Calculations on a cluster of 2 Ir atoms on the bare monoclinic WO3(001) surface (minimum-energy piled-up or vertical arrangement) with r2SCAN+rVV10 yield a shortest Ir-Ir bond length in the cluster of 2.28 Å, a distance to the nearest surface O atom of 1.87 Å, a Σq_Bader over the cluster atoms of 1.14 e, a total Hirshfeld spin moment of the cluster of 1.8 Bohr magnetons and an E_adh (vs. isolated cluster at its as-adsorbed geometry, positive if bound) of 3.81 eV.